r²SCAN run on HoIn (space group Pm-3m), (210) surface plane finished: surface energy γ = 1.11 J/m²
HSE06 run on Cd2TeCl3 (space group P21/c) finished: calculated energy gap = 3.15 eV
r²SCAN run on LaZr4Se8 (space group R-3m) finished: volume per atom = 27.2 Å^3/atom
HSE06 run on Ca3Ta2O8 (space group I41/a) finished: calculated minimum vertical gap between the valence and conduction bands = 5.89 eV, mass density = 5.91 g/cm^3, energy relative to competing phases = 19 meV atom⁻¹
r²SCAN+U run on Sr2BiV3O11 (space group P-1) finished: E_form = -2.63 eV atom⁻¹
r²SCAN+rVV10 run on Ag2HgSnTe2Se2 (space group P1), non-spin-polarized finished: volume per atom = 30.4 Å^3/atom
r²SCAN run on Mn6Co6Ga3Ge (space group R-3m) finished: E_form = -0.22 eV atom⁻¹
r²SCAN+rVV10 run on TlIn5Se7 (space group P21/m) finished: mass density = 6.54 g/cm^3, energy relative to competing phases = -11 meV atom⁻¹, cohesion energy = 3.33 eV atom⁻¹